Computed values

compound & space group & method & shear modulus μ [GPa] & elastic modulus [GPa] & lateral contraction ratio ν & mass density [g/cm³] & K [GPa] & universal anisotropy index A^U \\
\hline
Cr2GaCoO6 & R3, No. 146 & r²SCAN+U & 118 & 301 & 0.28 & 5.77 & 227 & 0.05 \\